DFT results

## AlGa3PBi2Sb (Cm)
PBEsol results
ρ: 6.056 g/cm3
average nearest-neighbor distance ⟨dNN⟩: 2.511 Å
length of lattice vector a: 8.547 Å
unit cell dimension b: 8.538 Å
c lattice constant: 7.418 Å
conventional unit-cell parameter β: 125.2 °

## AuSbTe2 (R3m), Pb substituting for Au, 1 in 7
LDA results
density of states within about 0.4 eV of the Fermi energy: 0.538 states/eV per atom

## Ti2CN (R-3m), (11-20) facet, 9.0 Å film
r2SCAN results
electron work function: 3.54 eV

## willemite-II Si3N4 (I-43d), neutral Li interstitial, 28-atom cell, N-rich
SevenNet-0+D3(BJ) (machine-learned potential) results
ΔEf: 1.92 eV